Calculated properties

r2SCAN meta-GGA gives the 12 O atoms (those within 4 Å of the defect) at an O vacancy holding one H (charge +1; as H on metal; the missing O was bonded to 2 In and 2 Zn; nearest metals Zn at 1.9 Å, In at 2.1 Å, In at 2.2 Å, Zn at 2.3 Å and Zn at 3.0 Å) in a-InZnO (In:Zn = 1:1) (remark: not checked against measurements; a learned potential made the glass; without the cell's charged background, about 0.2 eV higher per unit of positive charge) a mean initial-state O 1s binding-energy shift (relative to the same atoms without the defect) of 0.11 eV.

DD-PBE0 on HSE06 geometries gives Hf-site Lu (Lu_Hf) in monoclinic hafnium dioxide (P21/c, No. 14) (charge 0, spin 1/2, about C1 symmetry, nucleus: Hf with 7 O at 2.04 to 2.20 Å, 2.11 Å from the atom with the most spin) (remark: a lower, rearranged state exists; the isotropic part lacks core polarization) an isotropic ¹⁷⁷Hf hyperfine coupling a of -19.4 MHz and an axial ¹⁷⁷Hf hyperfine coupling b (A∥ = a + 2b) of -0.73 MHz.

ωB97M-V//ωB97X-D3(BJ) predicts that the gas-phase dissociation CoCp(CO)(py)⁻ → CoCp(py)⁻ + CO (py: pyridine) (remark: not checked against measurements; spin-contaminated) has a dissociation energy at 0 K of 0.94 eV.

r2SCAN meta-GGA predicts that As-site C neighboring H at an interstitial site (C_As–H_i) in aluminium arsenide (AlAs) (charge -2, C2v symmetry, local vibrational mode: the 4th highest of 14) has a harmonic wavenumber of 688 cm-1 and a harmonic wavenumber (¹³C in place of ¹²C at the defect's C) of 666 cm-1.

transition-state theory on RPBE-D3(0) on r2SCAN+rVV10 geometries predicts that one N atom on free-standing graphene with a 21.8° tilt boundary of pentagons and heptagons (remark: not checked against measurements; bonds of the sheet break open; only between two bound sites, not for getting free; leaving the opening costs more; rough, by a factor of ten or more; no tunnelling) has a log10 of the rate of crossing the barrier through the sheet in s⁻¹ (from where it lands, 25 °C) of -7.7 and a log10 of the rate of crossing the barrier through the sheet in s⁻¹ (from where it lands, 400 °C) of 3.8.

rev-vdW-DF2 predicts that adsorbed N2H4 on Rh(211) (cyclopentadienyl precoverage 1.7 nm⁻²) (cell cross-section 1.78 nm^2) (remark: the search may have missed a lower arrangement of the layer) has a shortest bond from adsorbate N to surface Rh of 2.17 Å, a longest N-H bond length within the adsorbate of 1.04 Å and a N-N bond length within the adsorbate of 1.46 Å.

r2SCAN meta-GGA gives a near-interface As dangling bond back-bonded to three Ga atoms in HfO2/GaAs(110) (1.2 Å into the GaAs from interface 2, the lower (110) face of GaAs against HfO2, total charge 0, reaction: As• + NH3 → As-NH2 + H) (remark: one path at one site in one model; the released atom ends up bonded, not free; the climb out of an intermediate well exceeds this barrier; more than one step, with one saddle converged; not checked against measurements) a reverse barrier of 0.35 eV.

ωB97M-V/SMD//B3LYP-D4 predicts that the aqueous-phase reaction of OH⁻ with Si(SiH3)(OH)2-SiH3 (Si cluster model) that breaks the Si-Si bond (no extra explicit H2O, [etchant] = 1 M, associative mechanism) (remark: this method missed its lab check; with so few waters the separated reactants lie too high, so the etchant seems too reactive) has an electronic energy of the reactant complex relative to the separated reactants of -87.8 kJ/mol, an electronic energy of the first transition state relative to the separated reactants (Si-O forms) of -42.4 kJ/mol, an electronic energy of the first intermediate relative to the separated reactants (adduct) of -88.2 kJ/mol, an electronic energy of the second transition state relative to the separated reactants (Si-Si breaks) of -85.6 kJ/mol, an electronic energy of the second intermediate relative to the separated reactants (with the bond broken and a new group on the center) of -106.2 kJ/mol and an electronic energy of the third transition state relative to the separated reactants (H transfer) of -90.1 kJ/mol.

r2SCAN meta-GGA gives an H atom (neighbours Zn at 1.62 Å (which has 3 O), Zn at 1.70 Å (3 O); nearest O at 2.59 and 2.84 Å) at an O vacancy holding one H (charge 0; as H on metal; the missing O was bonded to 1 Ga and 2 Zn; nearest metals Zn at 1.6 Å, Ga at 1.9 Å, Zn at 1.9 Å, Ga at 3.3 Å and Ga at 3.4 Å) in a-GaZnO (Ga:Zn = 1:1) (remark: a learned potential made the glass; this form is never the stable one in HSE06) a net s spin on the atom (in its PAW sphere) of 0.042 electrons.

r2SCAN+rVV10//rev-vdW-DF2 predicts that the reaction EtCpH* → (EtCp)* + H* on Ir(100) (EtCpH: 1-ethylcyclopentadiene) (remark: not checked against measurements) has a reaction energy (each species adsorbed separately) of -0.84 eV.

DD-PBE0 on HSE06 geometries gives Al-site Ge neighboring a N self-interstitial (Ge_Al–N_i) in aluminium nitride (AlN) (charge -1, spin 1/2, about Cs symmetry, nucleus: Al with 4 N at 1.87 to 1.89 Å, 3.21 Å from the atom with the most spin, mean of 2 alike) (remark: this charge is never the stable one) a quadrupole coupling eQVzz/h of ²⁷Al of 1.72 MHz and a net spin on the atom (in its Voronoi cell) of 0.010 electrons.

transition-state theory on ωB97M-V//r2SCAN+rVV10 predicts that the ligand transfer F* + SiCl3(CH3) → Cl* + SiFCl2(CH3), which hands Cl to a top Sc atom (originally bonded to 5 F) on ScF3(100) at its fivefold site (1.62 nm^2 surface supercell) (remark: r2SCAN+rVV10 missed its lab check on barriers; the barrier may be largely the molecule's release from another site) has a log10 of the rate of crossing the barrier in s⁻¹ (from the gas at 1 Torr, per free site, 350 °C) of 4.0, a log10 of the rate constant of crossing the barrier in s⁻¹ (from the adsorbed state, 150 °C) of 8.8, a log10 of the rate constant of crossing the barrier in s⁻¹ (from the adsorbed state, 250 °C) of 9.4 and a log10 of the rate constant of crossing the barrier in s⁻¹ (from the adsorbed state, 350 °C) of 9.8.

HSE06 hybrid DFT predicts that O-site F neighboring a vacancy on the O sublattice (F_O–V_O) in wurtzite beryllia (global-minimum configuration found for each charge state) (remark: a charge isn't stable at this strain; not checked against measurements) has a change in formation energy at -2% biaxial strain in the (001) plane (charge 0) of 94 meV.

transition-state theory on HSE06-D3(BJ)//r2SCAN+rVV10 with a CCSD(T) cluster correction gives the etch step (*N)2(*NH)GeF + HF(g) + H2O(g) → (*N)2GeF2···*NH2 + H2O(g) (HF adding across the Ge-N back bond (to *NH), with H2O as the proton's relay; Ge in place of the reacting Si atom) on β-Si3N4(0001) surface with 6.0 NH2 groups and 6.0 NH groups per nm² (supercell cross-section 1.50 nm²) (remark: r2SCAN+rVV10 missed its lab check on barriers; a proton is already shared or passed in the adsorbed state) a log10 of the rate constant of crossing the barrier in s⁻¹ (from the adsorbed state, 25 °C) of -8.0, a log10 of the rate constant of crossing the barrier in s⁻¹ (from the adsorbed state, 250 °C) of 0.5 and a log10 of the rate constant of crossing the barrier in s⁻¹ (from the adsorbed state, 600 °C) of 5.0.

TASK on r2SCAN geometries predicts that α-phase Ga2O3 (space group R-3c) with 4.17% of the O atoms replaced by F (2.6×10²¹ cm⁻³) (periodic dopants in the neutral charge state, lattice vectors of the r2SCAN-relaxed undoped host, spin-orbit effects omitted) (remark: not checked against measurements) has a Fermi level above the conduction band edge of 1.721 eV.

LAK on r2SCAN geometries gives an O atom (bonded to 2 Ga and 2 Zn; 2.57 Å from the defect) at an O vacancy holding one H (charge -1; as H on metal; the missing O was bonded to 1 Ga and 2 Zn; nearest metals Zn at 1.5 Å, Ga at 1.6 Å, Zn at 1.9 Å, Ga at 3.2 Å and Zn at 3.2 Å) in amorphous Ga-Zn oxide (Ga:Zn = 1:2) (remark: such values missed their lab check; a learned potential made the glass; metals trap two of the electrons, and in HSE06 such forms are almost never as stable as charge +1) a quadrupole coupling C_Q of ¹⁷O of 2.70 MHz.

HSE06 on r2SCAN geometries gives a Ga atom (bonded to 4 O; 3.76 Å from the defect) at an O vacancy with one H 2.5 Å away (charge -1; as H on metal; the missing O was bonded to 1 Ga and 3 Zn; the metals nearest to the vacant site are Ga at 1.6 Å, Zn at 1.6 Å, Zn at 1.7 Å, Zn at 2.5 Å and Ga at 3.2 Å) in a-GaZnO (Ga:Zn = 1:5) (remark: such values missed their lab check; a learned potential made the glass; metals trap two of the electrons, and in HSE06 such forms are almost never as stable as charge +1) a quadrupole coupling C_Q of ⁷¹Ga of -12.4 MHz.

RPBE//rev-vdW-DF2 gives the reaction Ru(acac)2(CO)2* → Ru(acac)(CO)2* + acac* on Al-terminated RuAl(100) precovered with 11.2 H per nm² (1.61 nm² cell, acac: acetylacetonate) (remark: any barrier to entering the layer is left out; the saddle is mainly another motion than the bond's breaking) an energy of the transition state relative to the gas-phase reactant of -1.77 eV.

HSE06 hybrid DFT gives V_O–2H complex near the interface of a-La2O3 on a-HfO2 (0.5 Å into the a-HfO2 from interface 1) (remark: one site in one model; a lower structure may be missing; the passivant doesn't stay bonded at the defect; includes a wider rearrangement of the stack; its depth differs with its charge; not checked against measurements) a binding energy (positive if bound) relative to 2 free H atoms (Fermi level at the VBM of amorphous La2O3) of 10.17 eV.

HISS gives O-site C complexed with added H near the boundary between amorphous Al2O3 and the (001) face of bixbyite In2O3 (in the bixbyite In2O3 region, d = 2.5 Å from interface 1) (remark: one site in one model; a metastable level in HSE06; includes a wider rearrangement of the stack; the same calculation in HSE06 missed its lab check) a transition level above valence band of bixbyite In2O3 (+2/+1) of 2.88 eV and a transition level above valence band of bixbyite In2O3 (+1/0) of 3.47 eV.

r2SCAN meta-GGA gives an In atom (with a share of the trapped electrons; neighbours O at 2.07, 2.16, 2.23 and 2.24 Å; nearest metal In at 2.91 Å; 1.88 Å from the defect) at an O vacancy with one H 2.5 Å away (charge -1; as H on metal; the missing O was bonded to 4 In; the metals nearest to the vacant site are In at 1.6 Å, In at 1.9 Å, In at 2.4 Å, In at 2.6 Å and Zn at 3.6 Å) in a-InZnO (In:Zn = 2:1) (remark: not checked against measurements; a learned potential made the glass; it may ionize in a larger cell; metals trap two of the electrons, and in HSE06 such forms are almost never as stable as charge +1; without the cell's charged background, about 0.2 eV higher per unit of positive charge; with the core hole its sign may differ) an initial-state In 1s binding-energy shift (relative to its element's mean in the defect-free film) of 0.23 eV and an initial-state In 1s binding-energy shift (relative to the same atom without the defect) of 0.26 eV.

transition-state theory on HSE06-D3(BJ)//r2SCAN+rVV10 gives the reaction O-H* + TiI4 → O-TiI3* + HI (first ligand exchange) on hydroxylated α-Al2O3(0001), with 15.3 bridging OH per nm² (1.37 nm² cell) (remark: r2SCAN+rVV10 missed its lab check on barriers; a higher saddle may lie on the way) a log10 of the rate constant of crossing the barrier in s⁻¹ (from the adsorbed state, 100 °C) of -9.4, a log10 of the rate constant of crossing the barrier in s⁻¹ (from the adsorbed state, 200 °C) of -4.6, a log10 of the rate constant of crossing the barrier in s⁻¹ (from the adsorbed state, 300 °C) of -1.5 and a log10 of the rate constant of crossing the barrier in s⁻¹ (from the adsorbed state, 400 °C) of 0.7.

RPBE//rev-vdW-DF2 gives the reaction AlH3(N(CH3)3)* → AlH2(N(CH3)3)* + H* on Al-terminated θ-CuAl2(001) precovered with 21.9 Cu per nm² (cell cross-section 1.46 nm^2) (remark: the surface itself rearranges; the layer rearranges into a lower form than its reference; an adsorbed state may be short-lived; it may split as it lands; the layer has a lower arrangement that the search missed; counts from the reactant's rearranged layer; the layer is metastable) an activation barrier from the adsorbed reactant of 0.09 eV.

rev-vdW-DF2 with HSE06 band edges predicts that In-site Nb (Nb_In) in ordered In0.5Al0.5P (P-4m2, No. 115) (atoms exchanged with reservoirs of the pure elements) (remark: not checked against measurements) has a formation energy with Fermi level in mid gap of 1.35 eV and a most stable charge with Fermi level in mid gap of 0.00 e.

PBEsol on rescaled r2SCAN geometries predicts that a free-standing [110] nanowire (d = 1.05 nm) of platinum dialuminide (PtAl2) (Fm-3m, No. 225) (21-atom Al14Pt7 repeat unit) (remark: this method missed its lab check on elements' work functions; partly reconstructed from the ideal cut) has a work function of 4.28 eV.

r2SCAN meta-GGA predicts that Ga interstitial migration in niobium(IV) carbide (NbC) (Fm-3m, No. 225) has a Bader charge of Ga (at the transition state) of 0.73 e, a magnetic moment of Ga (at the transition state) of 0 μB, a relaxation volume (at the transition state) of 21.5 Å³, a shortest Ga-C distance (at the transition state) of 1.83 Å and a shortest Ga-Nb distance (at the transition state) of 2.24 Å.

HSE06+D3(BJ)//r2SCAN+rVV10 predicts that a single Ti adatom on bare Ge(100), with buckled dimers (p(2×2)) (including any reaction with the surface) (remark: the same calculation in r2SCAN+rVV10 missed its lab check; an atom lies within the surface; it reacts with the surface, and a lower structure may well be missing; the program warned about an electronic state) has a binding energy against the free atom (positive if bound) of 4.88 eV.

HSE06 hybrid DFT gives La on Hf's site next to a vacancy of O in HfZrO4 (Pc) (polar orthorhombic phase, Hf and Zr in alternate (001) planes, charge 0, spin 1/2, on the O site with 2 Hf and 1 Zr at a mean 2.11 Å, about C1 symmetry, nucleus: O with 1 Hf at 2.10 Å, 2 Zr at 2.13 to 2.26 Å and 1 La at 2.49 Å, 5.95 Å from the atom with the most spin) an isotropic ¹⁷O hyperfine coupling a of -8.35 MHz, an axial ¹⁷O hyperfine coupling b (A∥ = a + 2b) of -1.17 MHz, a net spin on the atom (in its Voronoi cell) of 0.009 electrons, a net s spin on the atom (in its PAW sphere) of 0.001 electrons and a net p spin on the atom (in its PAW sphere) of 0.005 electrons.

rev-vdW-DF2 predicts that substitutional F at a top-layer Al site of the Al-terminated NiAl(100) surface (remark: metastable, as the impurity lies over 1 eV lower away from the site) has a height of F above the clean surface's top atoms of -0.71 Å, a displacement of F from the lattice site of 0.71 Å, a distance from F to the nearest Al of 1.94 Å, a distance from F to the nearest Ni of 2.35 Å, a Bader charge of F of -0.88 e and a largest displacement of a host atom of 0.25 Å.

r2SCAN+rVV10 gives the reaction O-MoCl4* + H2O2 → O-MoCl3(OOH)* + HCl (co-reactant's ligand exchange; following O-H* + MoCl5 → O-MoCl4* + HCl; the grafted Mo is bonded to one O of the surface) on α-cristobalite SiO2(101) with 4.9 single silanols per nm² (1.63 nm² cell) (remark: this method missed its lab check on barriers; a lower path may exist; the saddle may be that of another motion) an activation barrier (from the adsorbed state) of 0.85 eV and a transition-state energy (relative to the separated reactants) of -0.30 eV.

rev-vdW-DF2 gives subsurface interstitial F under the Si-terminated Mo3Si(110) surface (the most weakly bound atom of an adsorbed layer of 4.4 F atoms/nm² (3 per cell), with the others left on the surface, most stable site 2.15 to 4.3 Å deep) a height of F above the clean surface's top atoms of -4.47 Å, a distance from F to the nearest Si of 1.84 Å, a distance from F to the nearest Mo of 2.07 Å, a distance from F to the nearest other F of the layer of 7.23 Å and a Bader charge of F of -0.93 e.

r2SCAN-D4//ωB97X-D3(BJ) predicts that the gas-phase dissociation ScCl3(NMe3) → ScCl3 + NMe3 (remark: not checked against measurements) has a bond dissociation energy at 0 K of 1.81 eV.